compound	symmetry	observed	theory	B_0 [GPa]
Ca1 Ga3 La1 S7	P21	-	r2SCAN+rVV10	55
Ga4 Ni1 Ru3	Pmmm	-	r2SCAN+rVV10	218
Sc5 Se5 Te1	C2/m	-	r2SCAN meta-GGA	69
knorringite (Mg3Cr2Si3O12)	-	-	r2SCAN meta-GGA	164
Ag2SO3	P21/c	-	r2SCAN+rVV10	58
Mg2 P2 Se6	R-3	-	r2SCAN+rVV10	28
H1 Rb1 Sn1	P21/m	-	r2SCAN+rVV10	16
Pd2 Pr1 Sn4	Pnma	-	r2SCAN+rVV10	83
Co2 Ge7 Lu3	Cmmm	-	r2SCAN meta-GGA	108
TmLu2Fe9	R-3m	-	r2SCAN meta-GGA	122
Be2 Er2 Ge1 O7	P-421m	-	r2SCAN meta-GGA	171
Ba3 Li1 O21 Ta3 Ti5	Cmc21	-	r2SCAN meta-GGA	155
Ag2 Bi1 O3	Pnn2	-	r2SCAN meta-GGA	109
C3 Co1 N3 Sr3	P63/m	-	r2SCAN meta-GGA	66
K2S3	Cmc21	-	r2SCAN meta-GGA	19
ordered SnTe0.25S0.75	Pm	-	r2SCAN+rVV10	31
silver sulphate	Fd-3m	-	r2SCAN meta-GGA	97
FeSiB	Cmcm	-	r2SCAN meta-GGA	164
Cu2 Ge4 La3	C2/m	-	r2SCAN meta-GGA	83
TiTcSn4	I4/mcm	-	r2SCAN meta-GGA	105
LuNi2B2C	I4/mmm	-	r2SCAN meta-GGA	204
Ca1 Ge1 Mg1 O4	Pnma	-	r2SCAN+rVV10	108
HfCu4Cd	F-43m	-	r2SCAN meta-GGA	148
AsPO5	P212121	-	r2SCAN meta-GGA	119
Zr3BiTe	P21/m	-	r2SCAN+rVV10	78
rock salt strontium oxide	Fm-3m	bulk modulus = 89.28 GPa (298 K, isothermal)	r2SCAN+rVV10	97
La2Ti2O7	Cmc21	-	r2SCAN meta-GGA	141
Al4 Fe1 Sm1	P21/m	-	r2SCAN meta-GGA	87
Hf3 O8 Sr2	C2/m	-	r2SCAN meta-GGA	119
Al1 Cs3 O3	P21/c	-	r2SCAN+rVV10	33
Ge1 O5 Sc2	C2/c	-	r2SCAN meta-GGA	154
Sb1 Sc1 Y1	P4/nmm	-	r2SCAN+rVV10	76